DFT results

Formula & Symmetry & Case & Functional & N(E) within ~0.4 eV of E$_{F}$ [states/eV per atom] \\
\hline
Ag$_{4}$YMg$_{6}$ & P-6m2 & V$_{Mg}^{0}$ (4-fold site), supercell of 33 atoms & PBEsol & 0.440 \\